Computed values

| Formula | System | Theory | Remark | Shortest pseudocubic lattice parameter [Å] | Median of the three pseudocubic lattice parameters [Å] | Longest edge of the pseudocubic cell [Å] |
|---|---|---|---|---|---|---|
| polar orthorhombic (Pca21) Hf0.5Zr0.5O2 with Ca on 6.25% of the cation sites and compensating vacancies on 3.12% of the O sites | clamped to the polar phase's (111) plane at -2% biaxial strain, in its own lowest orientation, one quasi-random Hf15Zr15Ca2O62 cell | r²SCAN | not checked against measurements | 5.025 | 5.094 | 5.226 |